Simulation summary

compound	symmetry	functional	remark	heat of formation [eV atom⁻¹]
ZrTi4N5	No. 12	BLYP	doubtful: it includes the strain energy of another functional's geometry	-1.84